unsupported (001) nanosheet comprising 6 cationic layers of orthorhombic Pca21-HfO2, polar axis [001], (1×2) surface cell of 52 Å² with 1 × (F⁻ adsorbed on the P+ surface, F substituted for O on the P− surface) by r2SCAN+rVV10 (remark: not checked against measurements) → mean cation q_Bader (cation layer 1 from the +P face) 2.60 e, mean cation q_Bader (cation layer 2 from the +P face) 2.65 e, mean cation q_Bader (cation layer 3 from the +P face) 2.65 e, mean cation q_Bader (cation layer 4 from the +P face) 2.66 e, mean cation q_Bader (cation layer 5 from the +P face) 2.67 e, mean cation q_Bader (cation layer 6 from the +P face) 2.60 e
vacuum-separated Hf0.5Zr0.5O2 (100) slab containing 8 cation planes and constructed from the tetragonal structure (space group P42/nmc), indexed on a 3.6 × 3.6 × 5.2 Å cell, Hf and Zr in alternate planes, in-plane lattice relaxed, with areas as cut, bare by r2SCAN+rVV10 (remark: not checked against measurements; the film left that phase as it relaxed, and what it became depends on the search) → mean cation Bader charge Q_B in cation layer 1 from the surface, averaged over the upper and lower faces 2.62 e, mean cation Bader charge Q_B in cation layer 2 from the surface, averaged over the upper and lower faces 2.63 e, mean cation Bader charge Q_B in cation layer 3 from the surface, averaged over the upper and lower faces 2.64 e, mean cation Bader charge Q_B in cation layer 4 from the surface, averaged over the upper and lower faces 2.65 e
antipolar o-ZrO2 (100) film (Pbca, freestanding, 6 cation layers thick), indices for (a, b, c) = (10.1, 5.3, 5.1) Å, 1 HF(ads) per 27 Å² on each side by r2SCAN+rVV10 (remark: not checked against measurements) → mean cation Bader charge Q_B in cation layer 1 from the surface, averaged over the upper and lower faces 2.66 e, mean cation Bader charge Q_B in cation layer 2 from the surface, averaged over the upper and lower faces 2.67 e, mean cation Bader charge Q_B in cation layer 3 from the surface, averaged over the upper and lower faces 2.68 e